G0W0 from r2SCAN (with r2SCAN's spin-orbit coupling added) run on 2H-WTe2 in P63/mmc, no. 194 finished: calculated E_g^dir (G0W0+SOC) = 1.08 eV, calculated E_g,dir − E_g (G0W0+SOC) = 0.04 eV
G0W0 from r2SCAN (with r2SCAN's spin-orbit coupling added) run on Cs1 Li1 Se2 Zn1 in I-4m2, no. 119 finished: calculated E_g^dir (G0W0+SOC) = 3.52 eV, calculated E_g,dir − E_g (G0W0+SOC) = 0.00 eV
G0W0 from r2SCAN (with r2SCAN's spin-orbit coupling added) run on LiGaO2 in Pna21 finished: calculated E_g^dir (G0W0+SOC) = 6.20 eV, calculated E_g,dir − E_g (G0W0+SOC) = 0.00 eV
G0W0 from r2SCAN (with r2SCAN's spin-orbit coupling added) run on Sc1 Se2 in C2/m, no. 12 finished: calculated E_g^dir (G0W0+SOC) = 2.04 eV, calculated E_g,dir − E_g (G0W0+SOC) = 0.73 eV
G0W0 from r2SCAN (with r2SCAN's spin-orbit coupling added) run on AgZnInTe3 in I-42d finished: calculated E_g^dir (G0W0+SOC) = 1.07 eV, calculated E_g,dir − E_g (G0W0+SOC) = 0.00 eV
G0W0 from r2SCAN (with r2SCAN's spin-orbit coupling added) run on Ba4 Nb2 O9 in P-3c1, no. 165 finished: calculated E_g^dir (G0W0+SOC) = 5.41 eV, calculated E_g,dir − E_g (G0W0+SOC) = 0.00 eV
G0W0 from r2SCAN (with r2SCAN's spin-orbit coupling added) run on baddeleyite-type NbON in P21/c finished: calculated E_g^dir (G0W0+SOC) = 2.71 eV, calculated E_g,dir − E_g (G0W0+SOC) = 0.16 eV
G0W0 from r2SCAN (with r2SCAN's spin-orbit coupling added) run on Ba3P6O6N8 in P-3 finished: calculated E_g^dir (G0W0+SOC) = 6.96 eV, calculated E_g,dir − E_g (G0W0+SOC) = 0.00 eV
G0W0 from r2SCAN (with r2SCAN's spin-orbit coupling added) run on langasite-type Ba3Ga3TaSi2O14 finished: calculated E_g^dir (G0W0+SOC) = 6.54 eV, calculated E_g,dir − E_g (G0W0+SOC) = 0.10 eV
G0W0 from r2SCAN (with r2SCAN's spin-orbit coupling added) run on Mo2 Ru1 Se4 in P-1, no. 2 finished: calculated E_g^dir (G0W0+SOC) = 0.93 eV, calculated E_g,dir − E_g (G0W0+SOC) = 0.00 eV
G0W0 from r2SCAN (with r2SCAN's spin-orbit coupling added) run on BaY2O4 in Pnma finished: calculated E_g^dir (G0W0+SOC) = 5.48 eV, calculated E_g,dir − E_g (G0W0+SOC) = 0.00 eV
G0W0 from r2SCAN (with r2SCAN's spin-orbit coupling added) run on ZrCuSiAs-type LaZnAsO finished: calculated E_g^dir (G0W0+SOC) = 1.51 eV, calculated E_g,dir − E_g (G0W0+SOC) = 0.00 eV
G0W0 from r2SCAN (with r2SCAN's spin-orbit coupling added) run on B4 Bi1 O12 Sc3 in R32, no. 155 finished: calculated E_g^dir (G0W0+SOC) = 5.23 eV, calculated E_g,dir − E_g (G0W0+SOC) = 0.07 eV
G0W0 from r2SCAN (with r2SCAN's spin-orbit coupling added) run on Ga2 Mg1 N4 Sn1 in Pmn21, no. 31 finished: calculated E_g^dir (G0W0+SOC) = 2.84 eV, calculated E_g,dir − E_g (G0W0+SOC) = 0.00 eV
G0W0 from r2SCAN (with r2SCAN's spin-orbit coupling added) run on Ba2 La3 Nb1 O15 Ti3 in P3c1, no. 158 finished: calculated E_g^dir (G0W0+SOC) = 4.92 eV, calculated E_g,dir − E_g (G0W0+SOC) = 0.00 eV
G0W0 from r2SCAN (with r2SCAN's spin-orbit coupling added) run on orthorhombic BaSi2 in Pnma finished: calculated E_g^dir (G0W0+SOC) = 1.57 eV, calculated E_g,dir − E_g (G0W0+SOC) = 0.13 eV